With HSE06, we obtain for tetragonal Y$_2$NbVO$_8$ [I$\bar{4}$, No. 82] (remark: doubtful: it includes the strain energy of another functional's geometry) a mixing enthalpy with respect to I41/a YNbO$_4$ and I41/a YVO$_4$ of 6.144 meV per atom.